Calculated properties

Within HSE06 hybrid DFT, O-site N in bixbyite diindium trioxide [Ia-3, cubic] (charge 0, spin 1/2, about C1 symmetry, nucleus: In with 5 O at 2.17 to 2.21 Å and 1 N at 2.19 Å, 2.19 Å from the atom with the most spin) (remark: the isotropic part lacks core polarization) is found to have a ¹¹⁵In isotropic hyperfine constant of -164 MHz and a ¹¹⁵In anisotropic HF coupling A_aniso (A∥ = A_iso + 2A_aniso) of -2.44 MHz.